Within r2SCAN+rVV10, the reaction C2H4(g) → C2H4* (addition to dangling bonds; one C atom bonds to the bare site) at a bare C atom on otherwise H-covered diamond(110) (a neighbouring C bears H, 1.07 nm² cell) is found to have a C-C distance at the transition state (a bond that the reaction forms) of 2.12 Å and a lower bound on the transition state's imaginary frequency of 428 cm-1.